Computed values

PET-OMAD-S (machine-learned potential) gives Pb2Si4C3Ge3 [P3m1] a formation energy of 0.6 eV/atom.
PET-OMAD-S (machine-learned potential) predicts that Zr₃Si₃Sb₈ [#174] has a formation energy of 0.0 eV/atom.
PBE gives CdAlInTe₄ [#82] a formation energy of -0.4 eV/atom.
LDA gives ScGe2SbTe5 [P3m1] (remark: doubtful: it includes the strain energy of another functional's geometry) a formation energy of -0.4 eV/atom.
MACE-MPA-0 (machine-learned potential) predicts that L12 TaIr₃ has a formation energy of -0.7 eV/atom.
r2SCAN predicts that Al3As2Sb [C2221] has a formation energy of -0.5 eV/atom.
PBE gives Cd₄SeTe₃ [#115] a formation energy of -0.5 eV/atom.
SevenNet-0+D3(BJ) (machine-learned potential) predicts that an ultrathin sheet of bismuth telluride (Bi₂Te₃) has a formation energy of -0.2 eV/atom.
PBE gives InHgO [#67] a formation energy of -0.1 eV/atom.
PBE+D2 gives Ca₂H₂ClBr [#99] (remark: doubtful: it includes the strain energy of another functional's geometry) a formation energy of -1.6 eV/atom.
r2SCAN predicts that ScInN2 [P4/mmm] has a formation energy of -1.0 eV/atom.
PBE+D3(BJ) predicts that MoPBr [#187] has a formation energy of -0.1 eV/atom.